DFT results

Mo(NMe2)4 adsorbed on bare TiN(100) (molecularly adsorbed at 0.86 per nm²) was studied in rev-vdW-DF2, where its shortest Mo_ads–Ti_surf bond distance equals 2.67 angstrom.